Computed values

formula; symmetry; system; functional; remark; result
interstitial F at the Σ5 (310)[001] symmetric tilt grain boundary in rock-salt TiN; -; lowest-energy site, one solute atom per 0.57 nm²; r2SCAN meta-GGA; -; "distance between the fluorine solute and its closest titanium neighbor 1.90 Å; distance between the fluorine solute and its closest nitrogen neighbor 2.22 Å; QTAIM charge of the F solute -0.80 e; fluorine solute atomic volume from Voronoi analysis 10.6 Å³"
alpha-Al2O3; R-3c; Cl on O's site next to Mg on Al's site, charge +1, spin 1/2, about C1 symmetry, nucleus: O with 3 Al at 1.85 to 1.96 Å and 1 Mg at 2.22 Å, 2.65 Å from the atom with the most spin; r2SCAN on HSE06 geometries; "this charge is never the stable one; in a test radical the isotropic part was over 25% off the all-electron value"; "isotropic ¹⁷O HFCC -5.96 MHz; A_dip(¹⁷O) (A∥ = A_iso + 2A_dip) -6.50 MHz"
cubic Y2O3; Ia-3; hafnium substituting for yttrium complexed with nitrogen substituting for oxygen (HfY–NO), charge -1, spin 1/2, on the Y site with 6 O at a mean 2.28 Å, about C1 symmetry, nucleus: Y with 6 O at 2.24 to 2.36 Å, 3.8 Å from the atom with the most spin; r2SCAN on HSE06 geometries; -; N↑ − N↓ in the atom's Voronoi cell 0.141 electrons
Ta2C; P-3m1; Pt_i migration; RPBE on r2SCAN geometries; "not checked against measurements; a lower path may be missing"; "migration barrier within the (001) plane 3.50 eV; upper bound on the 3D migration barrier 3.65 eV; solution energy at the highest saddle point, relative to bulk Pt 8.52 eV"
MgF2 (110) surface; -; ligand transfer F* + Ga(CH3)3 → CH3* + GaF(CH3)2, which hands CH3 to a top Mg atom (originally bonded to 5 F), surface unit cell of 1.58 nm²; RPBE//r2SCAN+rVV10; "not checked against measurements; the ligand ends on another atom"; E_rxn, isolated reactants to isolated products 1.65 eV
non-crystalline In-Zn oxide of metal composition In:Zn = 5:1; -; "In atom (with a share of the trapped electrons; neighbours O at 2.04, 2.13, 2.16 and 2.38 Å; nearest metal In at 2.83 Å; 2.45 Å from the defect) at interstitial H (charge -1; as a hydroxyl; nearest metals In at 2.4 Å, Zn at 2.5 Å, In at 2.7 Å, In at 2.9 Å and In at 2.9 Å)"; HSE06 on r2SCAN geometries; "such values missed their lab check, which had only other elements; a learned potential made the glass; it may ionize in a larger cell; metals trap two of the electrons, and in HSE06 such forms are almost never as stable as charge +1; the sign means little, as η is near 1"; "indium-115 quadrupolar coupling C_Q 198 MHz; EFG asymmetry parameter η 0.89"
amorphous InGaZnO4 slab with an areal density of 6.9 OH per nm²; -; etch step *Zn + *OH + HF(g) + NH3(g) → *Zn-F + H2O(g) + NH3(g) (HF turning OH into H2O, with NH3 as the proton's relay, with its F going to Zn), surface unit cell of 1.16 nm²; ωB97M-V//r2SCAN+rVV10; "not checked against measurements; a higher saddle may lie on the way; one patch of a glass that a learned potential made; the saddle covers only a later part of the step; the surface is metastable, as it has a lower form"; "energy barrier from the start of the reaction path 0.08 eV; relative energy of the transition state, with the separated reactants as zero -1.55 eV"
OH-terminated α-cristobalite SiO2(101) with 4.9 single Si-OH groups per nm²; -; band of the O-H stretch of hydrogen-bonded OH bonded to La and Si (one mode per cell) at the reacting site after the step La-O-H* + HfCl4 → La-O-HfCl3* + HCl (earlier: LaCp3 binds at O-H and loses Cp as CpH, then H2O replaces the grafted group's Cp with OH, releasing CpH (twice)), 1.6 nm² supercell; r2SCAN+rVV10; "not checked against measurements; the product may have lower forms"; absolute IR intensity A per cell (E-field perpendicular to the surface) 440 km/mol
single Cd atom on freestanding 1T-PtS2 monolayer with two S vacancies at nearest sites on opposite faces; -; adsorption site, 46-atom periodic sheet; HSE06+rVV10 on r2SCAN+rVV10 geometries; -; "absolute HOMO level on the vacuum scale, atom side -5.72 eV; bottom empty electronic level, measured from the vacuum level on the side where the atom sits -4.75 eV"
bulk AlAs (F-43m) in which 1.56% of the arsenic sites are occupied by selenium (impurity density 3.4×10²⁰ cm⁻³); -; periodic charge-neutral doping, pristine r2SCAN lattice constants, SOC not included; r2SCAN meta-GGA; not checked against measurements; "change in energy on doping of the lowest level arising from the conduction band edge splitting -0.081 eV; unfolded spectral weight of the lowest component of the split conduction band minimum 32 %; dopant-induced shift of the second-lowest CBM sublevel -0.003 eV; spectral weight of the second-lowest sublevel of the split CBM 67 %"
polar Pca2₁ phase of ZrO2 with 9.38 cat.% Y and 9.38 cat.% V; -; zero stress, one Zr26Y3V3O64 SQS supercell, best unconstrained minimum-energy path found for switching 32 f.u.; DFT (PBEsol); "not checked against measurements; the polar phase is strongly distorted; the path passes a structure below both polar states"; polarization reversal barrier 12.8 meV per formula unit
a free-standing (112) film of 8 cation layers cut from tetragonal (P42/nmc) HfO2; -; indexed on a 3.6 × 3.6 × 5.2 Å cell, with 3 × (O replaced by 2 F) on each face per 36 Å² cell; r2SCAN+rVV10; "not checked against measurements; it may have no barrier to the lower form; only metastable"; "mean bond length of oxygen with 3 cation neighbours on the face of higher vacuum level E_vac 2.05 Å; mean QTAIM charge of O coordinated by 3 cations at the surface with the higher vacuum level -1.29 e"
amorphous InGaZnO_x (In/Ga/Zn molar ratio 2/1/3); -; "Zn atom (bonded to 4 O; 3.17 Å from the defect) at interstitial H (charge +1; as a hydroxyl; nearest metals Zn at 2.4 Å, Zn at 2.5 Å, Zn at 2.6 Å, Ga at 2.9 Å and Zn at 3.2 Å)"; LAK on r2SCAN geometries; "such values missed their lab check; a learned potential made the glass; includes a lasting rearrangement of the glass"; C_Q(⁶⁷Zn) -21.0 MHz
pristine (100) face of MgO; -; ordered monolayer of the thiol C10H5F17S (R-SH → RS* + H*, R = 1H,1H,2H,2H-perfluorodecyl, H* on a surface anion), 3.25 molecules/nm², 2 per cell; r2SCAN+rVV10 on rev-vdW-DF2 geometries; "this kind of calculation missed its lab check; such changes were mostly too negative; protons moved, so the layer isn't quite the equation's product"; work function change upon coating (vacuum level shift, no band bending) 1.78 eV
gas-phase abstraction Rh(EtCp)(chd) + H → Rh(cyclo[CH2CHCHCHCHCH])(EtCp) + H2; -; chd: 1,3-cyclohexadiene; ωB97X-D3(BJ); -; "reaction entropy change ΔS at 298 K and a pressure of 1 bar 27.9 J/(mol K); zero-point vibrational energy contribution to the heat of reaction -8.9 kJ mol⁻¹"
silicon (100) surface in the 2×1 reconstruction with one fluorine atom at each end of every dimer; -; "etch step (*Si)2(*SiF)SnF + HF(g) → (*Si)2SnF2 + *SiHF (HF breaking the Sn-Si dimer bond; Sn in place of the reacting Si atom), 1.18 nm² supercell"; rev-vdW-DF2//r2SCAN+rVV10; r2SCAN+rVV10 missed its lab check on barriers; Ea (from the adsorbed state) 1.36 eV
m-ZrO2; -; technetium substituting for zirconium (TcZr), charge -1, spin 1, about C1 symmetry, nucleus: Zr with 7 O at 2.06 to 2.28 Å, 3.34 Å from the atom with the most spin; HSE06 hybrid DFT; "hardly checked against measurements for such a metal; the isotropic part lacks core polarization"; ⁹¹Zr anisotropic hyperfine coupling constant b (A∥ = a + 2b) -0.46 MHz
cubic In2O3; -; beryllium substituting for indium (BeIn), host In site symmetry: C2, defect charge: -1, relaxed Be position: off-site; r2SCAN + T-matrix; "not checked against measurements; the defect's scattering is probably a little low; a charged defect's resonance can depend on the cell's size"; ν_res, lowest resonant scattering frequency of phonons, sharp or broad, from phase shifts 4.0 THz
amorphous InGaZnO_x (In/Ga/Zn molar ratio 5/1/6); -; "In atom (bonded to 5 O; 2.31 Å from the defect) at an O vacancy (charge +2; the missing O was bonded to 1 In and 3 Zn; nearest metals Zn at 2.2 Å, In at 2.3 Å, Zn at 2.3 Å, Zn at 2.9 Å and Zn at 3.7 Å)"; LAK on r2SCAN geometries; "such values missed their lab check, which had only other elements; a learned potential made the glass; includes a lasting rearrangement of the glass"; indium-115 quadrupolar coupling C_Q -390 MHz
HfSi2; Cmcm; free-standing 0.41 nm diameter [001] nanowire, 3 atoms per repeat, as HfSi2; PBEsol on rescaled r2SCAN geometries; functionals differ widely on its moments; Fermi-level density of states D(EF) after broadening (EF lying in the energy gap) 0.980 states/(eV atom)
SiH2I2 adsorbed on CsCl-type RuSi(110), Ru/Si termination, I precoverage 5.1 nm⁻²; -; 0.97 nm² surface supercell; r2SCAN+rVV10//rev-vdW-DF2; "the same calculation in rev-vdW-DF2 missed its lab check on clean surfaces; it may split as it lands; it binds differently on the clean surface"; change in adsorbate binding energy from the clean surface (positive = weakened, negative = strengthened) 1.50 eV
rutile GeO2; -; mercury substituting for germanium (HgGe), charge 0, spin 1, about D2h symmetry, nucleus: Ge with 6 O at 1.84 to 1.91 Å, 3.49 Å from the atom with the most spin, mean of 4 alike; PBEsol on HSE06 geometries; -; "⁷³Ge quadrupolar coupling constant 24.0 MHz; N↑ − N↓ in the atom's Voronoi cell 0.002 electrons"
ordered AlSb0.125As0.875; F-43m; nitrogen in an interstitial position (N_i), atomically ordered alloy; HSE06 hybrid DFT; "a lower state may be missing; this method missed its lab check on levels"; 300 K emission peak width (FWHM) for capture of a VBM hole by the -1 charge state 0.38 eV
bare WC(0001), ending in W; -; ordered monolayer of the phosphonic acid C18H39O3P (R-PO(OH)2 → RPO3H* + ½ H2, R = octadecyl), 3.42 molecules per nm², 1 per cell; r2SCAN+rVV10 on rev-vdW-DF2 geometries; "this kind of calculation missed its lab check; such changes were mostly too negative"; change in work function after coating (Δφ) -2.69 eV